DFT results

Within r²SCAN, La₄Ti₃O₁₂ (#148) (-1.2% biaxial strain in the (11-20) plane) is found to have an energy relative to the unstrained cell of 3.434 meV/atom and a mean in-plane stress, positive in tension of -3.807 GPa.